First-principles data

## GaPtMn₂ (space group Pmmm, No. 47), +2% uniaxial deformation along [010]
LDA (VWN) results
density of states within about 0.4 eV of the Fermi level: 0.907 states/eV per atom
largest spin moment on one atom: 2.880 μB

## PbSi₅ (space group P2/m, No. 10)
DFT (PBEsol) results
density of states within about 0.4 eV of the Fermi level: 0.103 states/eV per atom

## NiPd₅Co₁₀ (space group Pm, No. 6), +2% uniaxial deformation along [001]
DFT (PBEsol) results
density of states within about 0.4 eV of the Fermi level: 0.976 states/eV per atom
spin polarisation near the Fermi level: -67.72 %
largest spin moment on one atom: 1.877 μB
energy relative to the unstrained cell: 4.514 meV/atom
uniaxial stress, positive in tension: 5.982 GPa

## Mn₂OS (space group R3̄m, No. 166), (101̄0)-layered antiferromagnetic order
DFT (PBEsol) results
density of states within about 0.4 eV of the Fermi level: 0.500 states/eV per atom
largest spin moment on one atom: 4.009 μB
energy relative to the ferromagnetic start: -6.09 meV per Mn atom

## V₃HfO₈ (space group Pm, No. 6)
DFT-LDA results
density of states within about 0.4 eV of the Fermi level: 0.405 states/eV per atom
spin polarisation near the Fermi level: 66.10 %
largest spin moment on one atom: 0.763 μB

## Rh₃La (space group R3̄m, No. 166), +2% uniaxial deformation along [112̄0]
DFT (PBEsol) results
density of states within about 0.4 eV of the Fermi level: 0.951 states/eV per atom
energy relative to the unstrained cell: 1.703 meV/atom
uniaxial stress, positive in tension: 2.387 GPa

## TaMo3S2Te6 (space group P-6m2)
rev-vdW-DF2 results
density of states within about 0.4 eV of the Fermi level: 0.417 states/eV per atom

## tungsten dioxide (space group P2₁/c, No. 14)
DFT (PBEsol) results
density of states within about 0.4 eV of the Fermi level: 0.217 states/eV per atom

## Ti₅HfN₆ (space group C2/m, No. 12), +0.8% uniaxial deformation along [100]
AM05 results
density of states within about 0.4 eV of the Fermi level: 0.394 states/eV per atom

## BiFe₄P (space group P4mm, No. 99)
PW91 results
density of states within about 0.4 eV of the Fermi level: 0.979 states/eV per atom
largest spin moment on one atom: 2.484 μB

## Co2Ni3Si10 (space group R-3m), +1.5% uniaxial strain along [0001]
DFT (PBE) results
density of states within about 0.4 eV of the Fermi level: 0.189 states/eV per atom

## ZrTa2C3 (space group P21/m), +0.5% uniaxial strain along [001]
DFT (PBEsol) results
density of states within about 0.4 eV of the Fermi level: 0.286 states/eV per atom
energy relative to the unstrained cell: 0.397 meV/atom
uniaxial stress, positive in tension: 2.228 GPa

## Nb₂ZrPb₃O₉ (space group P4/mmm, No. 123), (001) in-plane biaxial strain of +2%, no out-of-plane cell relaxation
LAK results
density of states within about 0.4 eV of the Fermi level: 0.312 states/eV per atom

## SnGeSb₄Te₈ (space group P2/m, No. 10)
DFT (PBE) results
density of states within about 0.4 eV of the Fermi level: 0.434 states/eV per atom

## Al₂Mo₃Ti₃C₄ (space group P3m1, No. 156), at a pressure of 7.5 GPa
DFT (r2SCAN) results
density of states within about 0.4 eV of the Fermi level: 0.388 states/eV per atom

## MoTiN₂ (space group P6̄, No. 174)
DFT (PBEsol) results
density of states within about 0.4 eV of the Fermi level: 0.183 states/eV per atom